Simulation summary

When a Zn atom (bonded to 4 O; 3.07 Å from the defect) at an O vacancy holding one H (charge +1; as H on metal; the missing O was bonded to 1 Ga and 3 Zn; nearest metals Ga at 1.9 Å, Zn at 2.1 Å, Zn at 2.7 Å, Ga at 2.8 Å and Zn at 3.1 Å) in amorphous GaZnO_x (Ga/Zn = 1/1) is calculated with r²SCAN (remark: not checked against measurements; a learned potential made the glass; without the cell's charged background, about 0.2 eV higher per unit of positive charge; with the core hole its sign may differ), the initial-state chemical shift of the Zn 1s binding energy from its mean in the defect-free film is 0.15 eV and the defect-induced initial-state shift in the Zn 1s binding energy of the same atom is -0.10 eV. When a Zn atom (bonded to 5 O; 3.78 Å from the defect) (the higher in shift of 2 such) at an O vacancy with one H 2.8 Å away (charge -1; as H on metal; the missing O was bonded to 2 In, 1 Ga and 1 Zn; the metals nearest to the vacant site are In at 1.5 Å, In at 2.1 Å, Zn at 2.2 Å, Ga at 2.2 Å and Ga at 3.4 Å) in amorphous In-Ga-Zn oxide (In:Ga:Zn = 3:1:2) is calculated with r²SCAN (remark: not checked against measurements; a learned potential made the glass; metals trap two of the electrons, and in HSE06 such forms are almost never as stable as charge +1; without the cell's charged background, about 0.2 eV higher per unit of positive charge; with the core hole its sign may differ), the initial-state chemical shift of the Zn 1s binding energy from its mean in the defect-free film is 0.02 eV and the defect-induced initial-state shift in the Zn 1s binding energy of the same atom is -0.13 eV. We ran r²SCAN on a Zn atom (bonded to 4 O; 3.19 Å from the defect) at an O vacancy holding one H (charge -1; as H on metal; the missing O was bonded to 2 In and 2 Zn; nearest metals Zn at 1.8 Å, In at 2.3 Å, In at 2.4 Å, Zn at 2.7 Å and Zn at 3.6 Å) in amorphous InZnO_x (In/Zn = 1/5) (remark: not checked against measurements; a learned potential made the glass; it may ionize in a larger cell; metals trap two of the electrons, and in HSE06 such forms are almost never as stable as charge +1; without the cell's charged background, about 0.2 eV higher per unit of positive charge; with the core hole its sign may differ) and found that its initial-state chemical shift of the Zn 1s binding energy from its mean in the defect-free film is 0.24 eV and its defect-induced initial-state shift in the Zn 1s binding energy of the same atom is 0.01 eV. We ran r²SCAN on a Zn atom (bonded to 4 O and 1 H; to 4 O without the defect; 1.98 Å from the defect) at an O vacancy with one H 3.5 Å away (charge -1; as H on metal; the missing O was bonded to 2 Ga and 1 Zn; the metals nearest to the vacant site are Ga at 1.3 Å, Ga at 1.8 Å, Zn at 2.1 Å, Ga at 3.2 Å and Ga at 3.5 Å) in amorphous GaZnO_x (Ga/Zn = 2/1) (remark: not checked against measurements; a learned potential made the glass; metals trap two of the electrons; without the cell's charged background, about 0.2 eV higher per unit of positive charge; with the core hole its sign may differ) and found that its initial-state chemical shift of the Zn 1s binding energy from its mean in the defect-free film is -0.04 eV and its defect-induced initial-state shift in the Zn 1s binding energy of the same atom is 0.06 eV.